Co2AgAl (space group P3m1), +2% uniaxial strain along [1-100], other dimensions held
functional: DFT-r2SCAN
DOS within ~0.2 eV of EF: 0.447 states/eV per atom
mean magnitude of the group velocity on the Fermi surface: 4.181 10⁵ m/s
spin polarization ratio near the Fermi energy: -37.97 %
maximum spin magnetic moment on a single atom: 2.096 Bohr magnetons
ΔE vs. the undeformed cell: 3.522 meV atom⁻¹
σ (uniaxial, tension positive): 4.228 GPa